DFT results

Compound  Symmetry  System  Functional  Remark  Core-level Na 1s binding-energy shift (relative to Na on Cu's site at charge 0) [eV]
Cu2O  Pn-3m  Mg on Cu's site next to Na on Cu's site, charge +1, atom: Na with 4 O at 2.23 to 2.32 Å and 5 Cu at 2.57 to 2.85 Å, part of the defect  HSE06 ΔSCF on r2SCAN geometries  such values missed their lab check, which had only other elements  0.53